Simulation summary

Calculations on In-doped brookite TiO2 (2 In on Ti sites and 1 oxygen vacancy per 16 f.u.) (lowest-energy configuration found, zero stress) with r2SCAN+rVV10 (remark: this method missed its lab check; the rutile cell can't hold a distortion that may lower it; these methods wrongly put other TiO2 phases below rutile; the brookite cell's phonons weren't tested) yield a relative phase energy E − E(rutile) of -6.7 meV per formula unit. Calculations on anatase TiO2 with 4 Zn for Ti and 8 Sb for Ti in 12 formula units (lowest arrangement found, stress-free) with LDA (remark: the same calculation in r2SCAN+rVV10 missed its lab check; these methods wrongly put other TiO2 phases below rutile) yield a relative phase energy E − E(rutile) of 358.1 meV per formula unit.